When matlockite-type CaHBr is calculated with r2SCAN+rVV10, the ρ is 3.47 g/cm^3, the decomposition energy (negative if stable) is -42 meV atom⁻¹ and the cohesive energy of the solid is 3.56 eV per atom. Experiment gives CaHBr (P4/nmm) a density of 3.38 g/cm³ (PbClF type, 298 K).